Computed values

We ran rev-vdW-DF2 on solid Zr(C16H22Si)Cl2 (C16H22Si has SMILES CC(C)(C)c1c[cH-]c([Si](C)(C)c2ccc[cH-]2)c1) (molecular crystal, space group P21/c, 4 formula units per primitive cell, an ordered model of a disordered crystal) (remark: this method missed its lab check on differences between like compounds; this functional's sublimation energies depend on the pseudopotentials) and found that its electronic sublimation energy (no vibrational corrections) is 129.7 kJ/mol, its ΔH$_{sub}$(298 K) estimated as ΔE$_{static}$ − 2RT is 124.8 kJ/mol, its E(unrelaxed isolated molecule) − E(crystal per molecule) is 135.5 kJ/mol and its negative of the monomer deformation energy in the crystal (−E$_{def}$) is -5.8 kJ/mol.
We ran rev-vdW-DF2 on the sublimation 1/2 Al2(C12H26N2O2)2(Me)2(s) → AlC13H29N2O2(g) (C12H26N2O2 has SMILES CN(C)CCN(CC(C)(C)[O-])CC(C)(C)[O-]) (molecular solid, P21/c, 2 f.u. per primitive cell) (remark: this method missed its lab check on differences between like compounds; this functional's sublimation energies depend on the pseudopotentials) and found that its electronic sublimation energy (no vibrational corrections) is 180.4 kJ/mol and its ΔH$_{sub}$(298 K) estimated as ΔE$_{static}$ − 2RT is 175.4 kJ/mol.
When the sublimation of 1/2 Mo$_{2}$Cl$_{10}$(s) to MoCl$_{5}$(g) (crystal of discrete molecules packed in P-1, 1 f.u. in the primitive cell) is calculated with rev-vdW-DF2 (remark: this method missed its lab check on differences between like compounds; the crystal has an imaginary mode; the crystal's electronic state is unsure; this functional's sublimation energies depend on the pseudopotentials), the electronic sublimation energy (no vibrational corrections) is 101.5 kJ/mol and the molar enthalpy of sublimation at T = 298 K is 96.8 kJ/mol.
When the sublimation 2 In(C4H7)3(s) → In2C24H42(g) (C4H7 has SMILES C=C([CH2-])C) (chain-type crystal, SG P21/c, 4 f.u./primitive cell) is calculated with r²SCAN+rVV10//rev-vdW-DF2 (remark: the same calculation in rev-vdW-DF2 missed its lab check on differences between like compounds), the electronic sublimation energy (no vibrational corrections) is 207.3 kJ/mol and the ΔH$_{sub}$(298 K) estimated as ΔE$_{static}$ − 2RT is 202.3 kJ/mol.
We ran PBE0-D4//rev-vdW-DF2 on solid Ir(hfac)3 (hypothetical P21/c molecular crystal with 4 formula units in the primitive cell, packing taken from the Cr analog) (remark: the same calculation in rev-vdW-DF2 missed its lab check on differences between like compounds) and found that its electronic sublimation energy (no vibrational corrections) is 106.4 kJ/mol, its ΔH$_{sub}$(298 K) estimated as ΔE$_{static}$ − 2RT is 101.4 kJ/mol and its ΔE$_{disp}$ (D4 part of the static sublimation energy) is 129.0 kJ/mol.
When solid In2(C4H10N2O2)(Me)4 (C4H10N2O2 has SMILES CN([O-])CCN(C)[O-]) (molecular crystal, space group Pbcn, 4 formula units per primitive cell, hypothetical packing copied from the Ga analogue) is calculated with r²SCAN-D4//rev-vdW-DF2 (remark: the same calculation in rev-vdW-DF2 missed its lab check on differences between like compounds; the real compound may be bridged, and far less volatile), the electronic sublimation energy (no vibrational corrections) is 102.9 kJ/mol, the ΔH$_{sub}$(298 K) estimated as ΔE$_{static}$ − 2RT is 97.9 kJ/mol and the ΔE$_{disp}$ (D4 part of the static sublimation energy) is 58.7 kJ/mol.
We ran r²SCAN-D4//rev-vdW-DF2 on solid Cu(C14H28N3OS)2 (C14H28N3OS has SMILES CC(C)N(C(=O)N=C([S-])N(C(C)C)C(C)C)C(C)C) (molecular crystal, space group P-1, 1 formula unit per primitive cell) (remark: the same calculation in rev-vdW-DF2 missed its lab check on differences between like compounds) and found that its electronic sublimation energy (no vibrational corrections) is 186.0 kJ/mol, its molar enthalpy of sublimation at T = 298 K is 183.5 kJ/mol and its ΔE$_{disp}$ (D4 part of the static sublimation energy) is 124.4 kJ/mol.
We ran rev-vdW-DF2 on the sublimation Ga2(OSiMe3)2H4(s) → Ga2(OSiMe3)2H4(g) (molecular crystal, space group C2/c, 2 formula units per primitive cell, hypothetical packing copied from the Al analogue) (remark: this method missed its lab check on differences between like compounds; this functional's sublimation energies depend on the pseudopotentials) and found that its electronic sublimation energy (no vibrational corrections) is 83.3 kJ/mol, its ΔH$_{sub}$(298 K) estimated as ΔE$_{static}$ − 2RT is 78.3 kJ/mol, its E(unrelaxed isolated molecule) − E(crystal per molecule) is 94.9 kJ/mol and its negative of the monomer deformation energy in the crystal (−E$_{def}$) is -11.6 kJ/mol.
When the sublimation 1/2 In2(C6H12NO)2(Me)4(s) → InC8H18NO(g) (C6H12NO has SMILES CC([O-])=NC(C)(C)C) (molecular crystal, space group P-1, hypothetical packing copied from the Al analogue) is calculated with r²SCAN+rVV10//rev-vdW-DF2 (remark: the same calculation in rev-vdW-DF2 missed its lab check on differences between like compounds), the electronic sublimation energy (no vibrational corrections) is 110.9 kJ/mol and the molar enthalpy of sublimation at T = 298 K is 105.2 kJ/mol.
When solid Ga(C5H10NOS)3 (C5H10NOS has SMILES CCN(CC)C(=O)[S-]) (molecular crystal, space group P-1, 2 formula units per primitive cell, hypothetical packing copied from the In analogue) is calculated with PBE0-D4//rev-vdW-DF2 (remark: the same calculation in rev-vdW-DF2 missed its lab check on differences between like compounds), the electronic sublimation energy (no vibrational corrections) is 158.0 kJ/mol, the ΔH$_{sub}$(298 K) estimated as ΔE$_{static}$ − 2RT is 153.0 kJ/mol and the ΔE$_{disp}$ (D4 part of the static sublimation energy) is 169.4 kJ/mol.
We ran r²SCAN-D4//rev-vdW-DF2 on solid Hf(C9H18NO)3(NMe2) (C9H18NO has SMILES CC(C)(C)N=C([O-])C(C)(C)C) (molecular crystal (hypothetical), prototype: Zr analogue, space group: P21/c, f.u. per primitive cell: 4, disorder: approximated by an ordered model) (remark: the same calculation in rev-vdW-DF2 missed its lab check on differences between like compounds) and found that its electronic sublimation energy (no vibrational corrections) is 132.6 kJ/mol, its ΔH$_{sub}$(298 K) estimated as ΔE$_{static}$ − 2RT is 127.6 kJ/mol and its ΔE$_{disp}$ (D4 part of the static sublimation energy) is 100.6 kJ/mol.
When the process 2 AlCl3(cr) → Al2Cl6(g) (structure: layered, space group: C2/m, formula units per primitive cell: 2) is calculated with rev-vdW-DF2 (remark: this method missed its lab check on differences between like compounds; this functional's sublimation energies depend on the pseudopotentials), the electronic sublimation energy (no vibrational corrections) is 133.7 kJ/mol and the molar enthalpy of sublimation at T = 298 K is 129.9 kJ/mol.
When solid Mg(C5Me5)2 (molecular solid, P21/c, 6 f.u. per primitive cell) is calculated with r²SCAN+rVV10//rev-vdW-DF2 (remark: the same calculation in rev-vdW-DF2 missed its lab check on differences between like compounds), the electronic sublimation energy (no vibrational corrections) is 115.5 kJ/mol and the ΔH$_{sub}$(298 K) estimated as ΔE$_{static}$ − 2RT is 110.5 kJ/mol.
When solid Pd(C9H12F6NO2)2 (C9H12F6NO2 has SMILES COCCN=C(C)CC([O-])(C(F)(F)F)C(F)(F)F) (crystal of discrete molecules packed in P-1, 1 f.u. in the primitive cell) is calculated with PBE0-D4//rev-vdW-DF2 (remark: the same calculation in rev-vdW-DF2 missed its lab check on differences between like compounds), the electronic sublimation energy (no vibrational corrections) is 136.7 kJ/mol, the molar enthalpy of sublimation at T = 298 K is 131.0 kJ/mol and the ΔE$_{disp}$ (D4 part of the static sublimation energy) is 137.2 kJ/mol.
When the sublimation of Mn$_{2}$(CO)$_{10}$ (molecular solid, C2/c, 2 f.u. per primitive cell) is calculated with PBE0-D4//rev-vdW-DF2 (remark: the same calculation in rev-vdW-DF2 missed its lab check on differences between like compounds), the electronic sublimation energy (no vibrational corrections) is 88.2 kJ/mol, the molar enthalpy of sublimation at T = 298 K is 83.4 kJ/mol and the ΔE$_{disp}$ (D4 part of the static sublimation energy) is 103.1 kJ/mol.
We ran r²SCAN-D4//rev-vdW-DF2 on the sublimation Zn2(C6H12NS2)4(s) → Zn2(C6H12NS2)4(g) (C6H12NS2 has SMILES CCN(C(=S)[S-])C(C)C) (molecular solid, P21/c, 2 f.u. per primitive cell) (remark: the same calculation in rev-vdW-DF2 missed its lab check on differences between like compounds) and found that its electronic sublimation energy (no vibrational corrections) is 225.9 kJ/mol, its molar enthalpy of sublimation at T = 298 K is 224.3 kJ/mol and its ΔE$_{disp}$ (D4 part of the static sublimation energy) is 140.6 kJ/mol.
When the sublimation Cu4(C3H5O2)4(s) → Cu4(C3H5O2)4(g) (C3H5O2 has SMILES CCC(=O)[O-]) (molecular crystal, space group P-1, 2 formula units per primitive cell, an ordered model of a disordered crystal) is calculated with r²SCAN-D4//rev-vdW-DF2 (remark: the same calculation in rev-vdW-DF2 missed its lab check on differences between like compounds; the crystal's bond lengths may be wrong, to judge by measurements), the electronic sublimation energy (no vibrational corrections) is 194.6 kJ/mol, the ΔH$_{sub}$(298 K) estimated as ΔE$_{static}$ − 2RT is 189.7 kJ/mol and the ΔE$_{disp}$ (D4 part of the static sublimation energy) is 104.7 kJ/mol.
We ran PBE0-D4//rev-vdW-DF2 on Mo(C$_{6}$H$_{6}$)$_{2}$ (solid) (molecular crystal, space group Pa-3, 4 formula units per primitive cell, hypothetical packing copied from the Cr analogue) (remark: the same calculation in rev-vdW-DF2 missed its lab check on differences between like compounds; the crystal wasn't fully relaxed) and found that its electronic sublimation energy (no vibrational corrections) is 85.5 kJ/mol, its molar enthalpy of sublimation at T = 298 K is 80.7 kJ/mol and its ΔE$_{disp}$ (D4 part of the static sublimation energy) is 98.4 kJ/mol.
We ran r²SCAN+rVV10//rev-vdW-DF2 on solid Ti(C5H5)(NMe2)2Cl (molecular solid, P21/c, 4 f.u. per primitive cell) (remark: the same calculation in rev-vdW-DF2 missed its lab check on differences between like compounds) and found that its electronic sublimation energy (no vibrational corrections) is 101.9 kJ/mol and its molar enthalpy of sublimation at T = 298 K is 97.0 kJ/mol.
We ran r²SCAN+rVV10//rev-vdW-DF2 on solid Ga(PEt3)Cl3 (molecular solid, P21/c, 4 f.u. per primitive cell) (remark: the same calculation in rev-vdW-DF2 missed its lab check on differences between like compounds) and found that its electronic sublimation energy (no vibrational corrections) is 125.0 kJ/mol and its ΔH$_{sub}$(298 K) estimated as ΔE$_{static}$ − 2RT is 120.0 kJ/mol.
When solid Co(C14H20Si2) (C14H20Si2 has SMILES C[Si](C)(c1ccc[cH-]1)[Si](C)(C)[c-]1cccc1) (molecular solid, SG P21, 2 f.u./primitive cell) is calculated with rev-vdW-DF2 (remark: this method missed its lab check on differences between like compounds; this functional's sublimation energies depend on the pseudopotentials), the electronic sublimation energy (no vibrational corrections) is 113.2 kJ/mol, the ΔH$_{sub}$(298 K) estimated as ΔE$_{static}$ − 2RT is 108.3 kJ/mol, the E(unrelaxed isolated molecule) − E(crystal per molecule) is 114.8 kJ/mol and the negative of the monomer deformation energy in the crystal (−E$_{def}$) is -1.5 kJ/mol.
We ran r²SCAN+rVV10//rev-vdW-DF2 on solid Ga(C14H28NSi3)(Et)2 (C14H28NSi3 has SMILES C[Si](C)(C)[C-]([Si](C)(C)C)[Si](C)(C)c1ccccn1) (hypothetical P-1 molecular crystal with 2 formula units in the primitive cell, packing taken from the Al analog) (remark: the same calculation in rev-vdW-DF2 missed its lab check on differences between like compounds) and found that its electronic sublimation energy (no vibrational corrections) is 136.6 kJ/mol and its ΔH$_{sub}$(298 K) estimated as ΔE$_{static}$ − 2RT is 131.7 kJ/mol.
When solid HgCl2 (molecular crystal, space group Pnma, 4 formula units per primitive cell) is calculated with r²SCAN+rVV10//rev-vdW-DF2 (remark: the same calculation in rev-vdW-DF2 missed its lab check on differences between like compounds), the electronic sublimation energy (no vibrational corrections) is 92.3 kJ/mol and the molar enthalpy of sublimation at T = 298 K is 88.7 kJ/mol.
We ran rev-vdW-DF2 on solid C2H6Cl3NOSi (SMILES CN(C)O[Si](Cl)(Cl)Cl) (molecular solid, P21/c, 8 f.u. per primitive cell) (remark: this method missed its lab check on differences between like compounds; this functional's sublimation energies depend on the pseudopotentials) and found that its electronic sublimation energy (no vibrational corrections) is 68.0 kJ/mol, its ΔH$_{sub}$(298 K) estimated as ΔE$_{static}$ − 2RT is 63.0 kJ/mol, its E(unrelaxed isolated molecule) − E(crystal per molecule) is 68.4 kJ/mol and its negative of the monomer deformation energy in the crystal (−E$_{def}$) is -0.4 kJ/mol.
When solid Ru(C5H4Me)(CO)2I (molecular solid, P-1, 2 f.u. per primitive cell) is calculated with PBE0-D4//rev-vdW-DF2 (remark: the same calculation in rev-vdW-DF2 missed its lab check on differences between like compounds), the electronic sublimation energy (no vibrational corrections) is 100.1 kJ/mol, the molar enthalpy of sublimation at T = 298 K is 95.3 kJ/mol and the ΔE$_{disp}$ (D4 part of the static sublimation energy) is 88.8 kJ/mol.
We ran rev-vdW-DF2 on the sublimation Al2Br6(s) → Al2Br6(g) (molecular crystal, space group P21/c, 2 formula units per primitive cell) (remark: this method missed its lab check on differences between like compounds; this functional's sublimation energies depend on the pseudopotentials) and found that its electronic sublimation energy (no vibrational corrections) is 97.2 kJ/mol, its molar enthalpy of sublimation at T = 298 K is 92.3 kJ/mol, its E(unrelaxed isolated molecule) − E(crystal per molecule) is 97.8 kJ/mol and its negative of the monomer deformation energy in the crystal (−E$_{def}$) is -0.6 kJ/mol.
We ran r²SCAN+rVV10//rev-vdW-DF2 on Zn(C10H22N2)Cl2 in the solid state (where C10H22N2 has the SMILES string CN(C)C1CCCCC1N(C)C) (type: molecular crystal, space group: P21/c, Z (primitive): 4, model: ordered (actual crystal disordered)) (remark: the same calculation in rev-vdW-DF2 missed its lab check on differences between like compounds) and found that its electronic sublimation energy (no vibrational corrections) is 143.7 kJ/mol and its ΔH$_{sub}$(298 K) estimated as ΔE$_{static}$ − 2RT is 138.8 kJ/mol.
When solid Nb(C2H6Se)Cl5 (C2H6Se has SMILES C[Se]C) (molecular crystal, space group Cmc21, 2 formula units per primitive cell) is calculated with r²SCAN+rVV10//rev-vdW-DF2 (remark: the same calculation in rev-vdW-DF2 missed its lab check on differences between like compounds), the electronic sublimation energy (no vibrational corrections) is 100.7 kJ/mol and the molar enthalpy of sublimation at T = 298 K is 96.0 kJ/mol.
We ran r²SCAN+rVV10//rev-vdW-DF2 on solid C8H24O12Si8 (SMILES C[Si]12O[Si]3(C)O[Si]4(C)O[Si](C)(O1)O[Si]1(C)O[Si](C)(O2)O[Si](C)(O3)O[Si](C)(O4)O1) (crystal of discrete molecules packed in R-3, 1 f.u. in the primitive cell) (remark: the same calculation in rev-vdW-DF2 missed its lab check on differences between like compounds) and found that its electronic sublimation energy (no vibrational corrections) is 154.6 kJ/mol and its molar enthalpy of sublimation at T = 298 K is 151.9 kJ/mol.
We ran r²SCAN-D4//rev-vdW-DF2 on solid Cu(C5H2F7N2)2 (C5H2F7N2 has SMILES N=C(C(F)=C([NH-])C(F)(F)F)C(F)(F)F) (molecular solid, P-1, 4 f.u. per primitive cell) (remark: the same calculation in rev-vdW-DF2 missed its lab check on differences between like compounds) and found that its electronic sublimation energy (no vibrational corrections) is 124.1 kJ/mol, its ΔH$_{sub}$(298 K) estimated as ΔE$_{static}$ − 2RT is 119.1 kJ/mol and its ΔE$_{disp}$ (D4 part of the static sublimation energy) is 70.5 kJ/mol.
When the sublimation Al2(C4H10NO)2(Me)4(s) → Al2(C4H10NO)2(Me)4(g) (C4H10NO has SMILES CNCCC[O-]) (molecular solid, P21/c, 2 f.u. per primitive cell) is calculated with rev-vdW-DF2 (remark: this method missed its lab check on differences between like compounds; this functional's sublimation energies depend on the pseudopotentials), the electronic sublimation energy (no vibrational corrections) is 138.2 kJ/mol, the molar enthalpy of sublimation at T = 298 K is 132.5 kJ/mol, the E(unrelaxed isolated molecule) − E(crystal per molecule) is 146.4 kJ/mol and the negative of the monomer deformation energy in the crystal (−E$_{def}$) is -8.2 kJ/mol.
We ran r²SCAN+rVV10//rev-vdW-DF2 on solid Mg(C8H20N2)(hfac)2 (C8H20N2 has SMILES CCN(CC)CCN(C)C) (molecular crystal, P21/c, Z = 4 (primitive cell), ordered model of the disordered structure) (remark: the same calculation in rev-vdW-DF2 missed its lab check on differences between like compounds) and found that its electronic sublimation energy (no vibrational corrections) is 138.7 kJ/mol and its ΔH$_{sub}$(298 K) estimated as ΔE$_{static}$ − 2RT is 133.7 kJ/mol.